DFT results

## B4N3As (Pmm2)
GGA-PBEsol results
unit-cell parameter a: 2.746 Å
unit cell dimension b: 5.633 Å
lattice parameter c: 3.894 Å
D_calc: 4.416 g cm⁻³
mean nearest-neighbor separation: 1.646 Å
shortest B nearest-neighbour distance: 1.564 Å

## TaBi2SbO10 (P4mm, tetragonal), at 3 GPa
GGA-PBEsol results
unit-cell parameter a: 5.433 Å
lattice parameter c: 9.390 Å
D_calc: 5.276 g cm⁻³
mean nearest-neighbor separation: 1.937 Å
shortest O nearest-neighbour distance: 1.804 Å
distance from O to its farthest first-shell neighbor: 2.001 Å

## CsMnF5 (Pmc21)
PBE+U results
unit-cell parameter a: 5.499 Å
unit cell dimension b: 8.140 Å
lattice parameter c: 11.53 Å

## AuCuPdSn (P3m1)
GGA-PBEsol results
unit-cell parameter a: 4.064 Å
lattice parameter c: 5.101 Å
D_calc: 11.05 g cm⁻³
mean nearest-neighbor separation: 2.530 Å

## Sc2Ge2O5 (P-3m1, trigonal)
rVV10 results
unit-cell parameter a: 3.283 Å
lattice parameter c: 12.85 Å
D_calc: 4.362 g cm⁻³
mean nearest-neighbor separation: 2.220 Å

## ScGaO3 (C2/m, monoclinic), -1% uniaxial strain along [100]
GGA-PBEsol results
unit-cell parameter a: 12.67 Å
unit cell dimension b: 3.173 Å
lattice parameter c: 5.959 Å
D_calc: 4.615 g cm⁻³
mean nearest-neighbor separation: 1.888 Å
shortest O nearest-neighbour distance: 1.836 Å

## Ge3Si3N8 (Pm, monoclinic), -0.5% uniaxial strain along [100]
GGA-PBE results
unit-cell parameter a: 7.833 Å
unit cell dimension b: 3.019 Å
lattice parameter c: 7.902 Å
D_calc: 4.237 g cm⁻³
mean nearest-neighbor separation: 1.778 Å
shortest Si nearest-neighbour distance: 1.743 Å

## MnTiO3 (R3c, rhombohedral)
GGA-PBE results
unit-cell parameter a: 5.189 Å
lattice parameter c: 14.02 Å
D_calc: 4.594 g cm⁻³
mean nearest-neighbor separation: 1.925 Å
experiment: a = 5.205, c = 13.7 Å (LiNbO3 structure (MnTiO3 II)), density = 4.68 g/cm³ (LiNbO3 structure (MnTiO3-II))

## Ge5SiN8 (I-4, tetragonal)
GGA-PBE results
unit-cell parameter a: 6.830 Å
lattice parameter c: 6.768 Å
D_calc: 5.294 g cm⁻³
mean nearest-neighbor separation: 1.819 Å
shortest Si nearest-neighbour distance: 1.765 Å
distance from Si to its farthest first-shell neighbor: 1.765 Å

## Ge3Si11 (Imm2, orthorhombic), -1.5% uniaxial strain along [100]
GGA-PBEsol results
unit-cell parameter a: 3.818 Å
unit cell dimension b: 3.879 Å
lattice parameter c: 38.52 Å
D_calc: 3.067 g cm⁻³
mean nearest-neighbor separation: 2.357 Å
shortest Si nearest-neighbour distance: 2.345 Å

## TiTaNbCo9 (Amm2, orthorhombic)
GGA-PBE results
unit-cell parameter a: 3.630 Å
unit cell dimension b: 5.135 Å
lattice parameter c: 15.41 Å
D_calc: 9.854 g cm⁻³
mean nearest-neighbor separation: 2.548 Å
shortest Ti nearest-neighbour distance: 2.548 Å

## Pb3Se2Te (P-3m1, trigonal), -0.75% biaxial strain in the (0001) plane
GGA-PBEsol results
unit-cell parameter a: 4.357 Å
lattice parameter c: 10.85 Å
D_calc: 8.444 g cm⁻³
mean nearest-neighbor separation: 3.076 Å
shortest Se nearest-neighbour distance: 3.052 Å
distance from Se to its farthest first-shell neighbor: 3.057 Å